DFT results

PBEsol on HSE06 geometries gives Ni substituting for Y in cubic Y2O3 (Ia-3, No. 206) (charge -1, spin 1, on the Y site with 6 O at a mean 2.28 Å, about S6 symmetry, nucleus: Ni with 6 O at 2.24 Å, part of the defect and with the most spin) (remark: transition-metal guests' couplings missed their lab check; much of the isotropic part may be the PAW potential's error; the orbital term is left out, and may be large) an A_iso(⁶¹Ni) of 60.0 MHz.
HSE06 predicts that Ni substituting for Zr in monoclinic ZrO2 (charge +2, spin 1, about C1 symmetry, nucleus: Ni with 6 O at 1.84 to 2.00 Å, part of the defect, 1.92 Å from the atom with the most spin) (remark: transition-metal guests' couplings missed their lab check; a lower, rearranged state exists; much of the isotropic part may be the PAW potential's error; the orbital term is left out, and may be large) has an A_iso(⁶¹Ni) of 9.30 MHz.
HSE06 gives Ni on Al's site in alpha-Al2O3 (R-3c) (charge -2, spin 1/2, about C1 symmetry, nucleus: Ni with 4 O at 1.97 to 2.24 Å, part of the defect and with the most spin) (remark: transition-metal guests' couplings missed their lab check; much of the isotropic part may be the PAW potential's error; the orbital term is left out, and may be large) an A_iso(⁶¹Ni) of 73.9 MHz.
PBEsol on HSE06 geometries gives Ni substituting for Zn in zincite (ZnO) (charge 0, spin 1, about Cs symmetry, nucleus: Ni with 4 O at 1.96 to 1.99 Å, part of the defect and with the most spin) (remark: transition-metal guests' couplings missed their lab check; much of the isotropic part may be the PAW potential's error; the orbital term is left out, and may be large) an A_iso(⁶¹Ni) of 61.9 MHz.
HSE06 gives Ni on Ti's site in anatase TiO2 (I41/amd) (charge -1, spin 1/2, about D2d symmetry, nucleus: Ni with 6 O at 1.85 to 1.99 Å, part of the defect and with the most spin) (remark: transition-metal guests' couplings missed their lab check; much of the isotropic part may be the PAW potential's error; the orbital term is left out, and may be large) an A_iso(⁶¹Ni) of 76.3 MHz.